Computed values

According to vdW-DF3-opt1, MoPd5CuAg in Fmm2 (remark: doubtful: it includes the strain energy of another functional's geometry) has an energy of mixing from MoPd5Ag2 and MoPd5Cu2 in the I4/mmm structure of 18.59 meV/atom.